DFT results

compound & symmetry & case & method & theoretical VBM–CBM gap [eV] \\
\hline
Sc3Rh2Al & P4/mmm & (110) surface, 9.1 Å film & HSE & 0.00 \\